Computed values

At the LAK level, MgAg2Cd (space group Fm-3m) (r2SCAN structure) shows a mean Fermi velocity vF of 14.8 ×10⁵ m/s.
According to r2SCAN on HSE06 geometries, La on Hf's site in monoclinic HfO2 (space group P21/c) (charge +2, spin 3/2, about C1 symmetry, nucleus: La with 7 O at 2.34 to 2.42 Å, part of the defect, 4.31 Å from the atom with the most spin) (remark: a lower, rearranged state exists; the isotropic part lacks core polarization) has a ¹³⁹La isotropic hyperfine coupling constant of 79.7 MHz and a lanthanum-139 axial hyperfine parameter b (with A∥ = a + 2b) of -10.7 MHz.
According to DFT (PBEsol), P42/nmc tetragonal HfO2 containing 6.25% titanium on the metal sites (in-plane lattice fixed to the polar phase's (001) plane at -2% biaxial strain, most stable orientation of this phase, one Hf30Ti2O64 special quasirandom structure) (remark: not checked against measurements; the tetragonal cell is distorted, and is tetragonal only on average) has a shortest pseudocubic lattice parameter of 4.899 angstrom, a pseudocubic lattice parameter bpc, with apc ≤ bpc ≤ cpc of 5.114 angstrom and a longest edge of the pseudocubic cell of 5.235 angstrom.
At the hybrid DFT (HSE06) level, H_i in a-In-Zn-O (In:Zn = 1:2) (per-site values, averaged) (remark: a learned potential made the glass; probably too shallow; leaves out levels buried in the valence band, so may be too shallow; some of its traps are shallow in r2SCAN, and may ionise in a larger cell) shows an occupied Kohn-Sham level of H relative to the CBM, charge state -1 of -1.58 eV.
At the r2SCAN + Boltzmann transport with a constant mean free path level, cubic Ti3AuH3 (space group Pm-3n, cubic) (after r2SCAN structural relaxation) (remark: not checked against measurements) shows a transverse ordinary magnetoresistance Δρ/ρ0 (three-axis mean, B × mean free path = 100 T·nm) of 1.5 %, a transverse ordinary magnetoresistance Δρ/ρ0 (three-axis mean, B × mean free path = 1000 T·nm) of 39 %, an orbital LMR at B × MFP = 100 T nm (mean of three axes) of 0.29 % and an orbital LMR at B × MFP = 1000 T nm (mean of three axes) of 3.1 %.
At the scalar-relativistic PBE0 level, the isolated neutral He–S diatomic system (lowest potential curve found, separated-atom asymptote set to zero) (remark: not checked against measurements) shows a V(r = 0.25 Å) of 536.4 eV, a V(r = 0.3 Å) of 382.8 eV, a V(r = 0.35 Å) of 281.2 eV, a V(r = 0.4 Å) of 208.2 eV, a V(r = 0.45 Å) of 154.5 eV and a V(r = 0.5 Å) of 114.8 eV.
At the DFT (r2SCAN) level, a Ga atom (with a share of the trapped electrons; neighbours O at 1.87 and 1.91 Å; H at 1.66 Å; nearest metal Ga at 2.41 Å; 1.66 Å from the defect) at an O vacancy holding one H (charge -1; as H on metal; the missing O was bonded to 4 Ga; nearest metals Ga at 1.9 Å, Ga at 2.1 Å, Ga at 2.2 Å, Ga at 2.3 Å and Ga at 3.2 Å) in glassy Ga2O3 (remark: a learned potential made the glass; metals trap two of the electrons, and in HSE06 such forms are almost never as stable as charge +1) shows a sphere-projected s population difference for the same atom (defective minus defect-free) of 0.13.
According to DD-PBE0, H_i in a-In-Ga-O (In:Ga = 1:2) (per-site values, averaged) (remark: a learned potential made the glass; not checked against measurements) has an Ec − E(+1/-1) (q = -1: hydride only) of -0.30 eV.
According to rev-vdW-DF2//r2SCAN+rVV10, the etch step (*O)3Zr(OH) + HF(g) → (*O)3ZrF + H2O(g) (HF replacing OH; Zr in place of the reacting Si atom) on α-cristobalite SiO2(101) at a single-silanol coverage of 4.9 groups/nm² (computational cell spanning 1.63 nm² in the surface plane) (remark: r2SCAN+rVV10 missed its lab check on barriers; a barrierless path may exist; a higher saddle may lie on the way; the saddle covers only a later part of the step; the saddle covers only part of the step) has an Ea,rev (from adsorbed products) of 0.06 eV.
According to rev-vdW-DF2, the band of the O-H stretch of OH bonded to Si (9 modes per cell) on Si(111), with one OH on each top Si atom (1.2 nm² cell) (remark: an idealized termination) has an intensity-weighted harmonic frequency ΣI_iω_i/ΣI_i of 3633 1/cm.
At the PBEsol (partly with r2SCAN force constants) + T-matrix and Boltzmann transport level, a substitutional Bi impurity at the Ga site in GaAs (charge state 0, 1×10²⁰ defects per cm³) (remark: the same calculation in r2SCAN missed its lab check; from a small supercell, whose images affect the defect strongly) shows a ⟨τph-def⁻¹⟩ at 0.5 THz (IFC perturbation only) of 0.22 ns⁻¹, a ⟨τph-def⁻¹⟩ at 1 THz (IFC perturbation only) of 6.9 ns⁻¹, a ⟨τph-def⁻¹⟩ at 1.5 THz (IFC perturbation only) of 140 ns⁻¹, a ⟨τph-def⁻¹⟩ at 2 THz (IFC perturbation only) of 63 ns⁻¹, a ⟨τph-def⁻¹⟩ at 3 THz (IFC perturbation only) of 43 ns⁻¹ and a ⟨τph-def⁻¹⟩ at 4 THz (IFC perturbation only) of 5.7 ns⁻¹.
At the DFT (r2SCAN) level, a Ga atom (bonded to 4 O at 1.82 to 1.89 Å) in amorphous In-Ga oxide (In:Ga = 3:1) (defect-free, quenched sample 2) (remark: such values missed their lab check; a learned potential made the glass) shows a ⁷¹Ga quadrupolar coupling constant C_Q of 15.2 MHz and an asymmetry parameter of the nuclear quadrupole interaction of 0.85.
At the DFT (r2SCAN) level, Tl-doped Si (Fd-3m, 3.12 at.% substitutional Tl, 1.5×10²¹ cm⁻³) (periodic charge-neutral doping, pristine r2SCAN lattice constants, SOC not included) (remark: not checked against measurements; the mass is rough, as the band is strongly mixed) shows a folding-corrected band slope dE/dk at the Fermi surface relative to the undoped band's of 1.
According to scalar-relativistic PBE0, the isolated neutral He–Zn diatomic system (head-on impact, CM-frame energies, lowest electronic state obtained) (remark: not checked against measurements) has a classical turning point at 1 eV of 1.823 angstrom, a classical turning point at 3 eV of 1.409 angstrom, a classical turning point at 10 eV of 1.056 angstrom, a classical turning point at 30 eV of 0.804 angstrom, a classical turning point at 100 eV of 0.555 angstrom and a classical turning point at 300 eV of 0.3696 angstrom.
At the r2SCAN on r2SCAN+rVV10 geometries level, intact adsorbed MeOH on amorphous Al2O3 bearing 7.2 fluorine atoms per square nanometer (surface coverage 0.90 nm⁻²) (remark: one small patch, and a learned potential made the glass; the surface is metastable, as it has a lower form) shows an adsorption-induced vacuum level shift ΔE_vac (relative to the surface without adsorbate) of -0.97 eV.
According to r2SCAN+rVV10//rev-vdW-DF2, the reaction Ir(EtCp)(cod)* → Ir(cyclo[CCH2CH2CHCHCH2CH2CH])(EtCp)* + H* on Ir(111) precovered with 1.2 (EtCp) per nm² (1.61 nm² cell, cod: 1,5-cyclooctadiene) (remark: the same calculation in rev-vdW-DF2 missed its lab check on clean surfaces' barriers) has an activation energy from the adsorbed reactant of 0.62 eV.